Simulation summary

Nitrogen incorporated on the oxygen sublattice (site 3 of 8) in LaScTa2O8 (space group P1) (1 in 16) was studied in PBE, where its M_tot per cell equals 1 Bohr magnetons and its maximum atom-resolved spin moment equals 0.801 Bohr magnetons.
As substituting for Ge in Ca4SiGe (space group P4/mmm) (1 in 4) was studied in PBEsol (remark: doubtful: the moment doesn't fit the electron count, so bands are partly filled on this k-mesh), where its M_tot per cell equals 0.778 Bohr magnetons and its maximum atom-resolved spin moment equals 0.007 Bohr magnetons.
Within PBEsol, rubidium incorporated on the barium sublattice in Ba2ZnTeO6 (space group I4/mmm) (1 in 6) (remark: doubtful) is found to have a M_tot per cell of 0.308 Bohr magnetons and a maximum atom-resolved spin moment of 0.022 Bohr magnetons.
A neutral nitrogen monovacancy (site 7 of 8) in Al3B5N8 (space group Cm) (32-atom cell) was studied in PBEsol (remark: doubtful), where its M_tot per cell equals 0.342 Bohr magnetons and its maximum atom-resolved spin moment equals 0.048 Bohr magnetons.
P substituting for S (site 4 of 5) in a sheet of W2MoS5Se (1 in 15) was studied in PBE (remark: doubtful: the moment doesn't fit the electron count, so bands are partly filled on this k-mesh), where its M_tot per cell equals 0.869 Bohr magnetons and its maximum atom-resolved spin moment equals 0.097 Bohr magnetons.
A neutral phosphorus monovacancy in Ga2PAs (space group Cm) (under -0.75% of biaxial strain in the (11-20) plane ({110} on the underlying cubic axes), 36-atom cell) was studied in r²SCAN+rVV10 (remark: doubtful), where its M_tot per cell equals 0.445 Bohr magnetons and its maximum atom-resolved spin moment equals 0.033 Bohr magnetons.
Carbon incorporated on the nitrogen sublattice (site 2 of 4) in Al2TaNbN4O2 (space group P1) (25% C) was studied in revTPSS, where its M_tot per cell equals 1 Bohr magnetons and its maximum atom-resolved spin moment equals 0.330 Bohr magnetons.
Within PBE0, scandium incorporated on the titanium sublattice in SrTiO3 (space group P4mm) (25% Sc) (remark: doubtful) is found to have a M_tot per cell of 0.250 Bohr magnetons and a maximum atom-resolved spin moment of 0.028 Bohr magnetons.
Indium incorporated on the tin sublattice in a sheet of HfSnMoS6 (1 in 4) was studied in PBEsol (remark: doubtful: the moment doesn't fit the electron count, so bands are partly filled on this k-mesh), where its M_tot per cell equals 0.500 Bohr magnetons and its maximum atom-resolved spin moment equals 0.222 Bohr magnetons.
Within PBEsol, a neutral indium-on-arsenic antisite (next to 3 Al and 1 In) in In3GaAlAs5 (space group Cm) (30-atom cell) (remark: doubtful) is found to have a M_tot per cell of 0.223 Bohr magnetons and a maximum atom-resolved spin moment of 0.040 Bohr magnetons.
A neutral oxygen monovacancy (next to 2 Nb) in B-Nb2O5 (space group C2/c) (28-atom cell) was studied in PBE, where its M_tot per cell equals 1.994 Bohr magnetons and its maximum atom-resolved spin moment equals 0.377 Bohr magnetons.
Within PBE, a neutral tellurium monovacancy in Li2ZrTeO6 (space group R3) (40-atom cell) is found to have a M_tot per cell of 6 Bohr magnetons and a maximum atom-resolved spin moment of 0.638 Bohr magnetons.
Bromine incorporated on the sulfur sublattice (site 1 of 4) in MoSSe (space group Cm) (12.5% Br) was studied in PBE+D3(BJ) (remark: doubtful), where its M_tot per cell equals 0.239 Bohr magnetons and its maximum atom-resolved spin moment equals 0.068 Bohr magnetons.
Within r²SCAN+rVV10, a neutral molybdenum-on-tellurium antisite in 2H-MoTe2 (under +1% of biaxial strain in the (0001) plane, 24-atom cell) (remark: doubtful) is found to have a M_tot per cell of 0.222 Bohr magnetons and a maximum atom-resolved spin moment of 0.183 Bohr magnetons.
Indium incorporated on the manganese sublattice in MnZrO3 (space group R3c) (1 in 8) was studied in PBE, where its M_tot per cell equals 4.001 Bohr magnetons and its maximum atom-resolved spin moment equals 4.364 Bohr magnetons.
Within r2SCAN, a neutral gallium monovacancy in GaAlP2 (space group P-4m2) (32-atom cell) (remark: doubtful) is found to have a M_tot per cell of 2.997 Bohr magnetons and a maximum atom-resolved spin moment of 0.280 Bohr magnetons.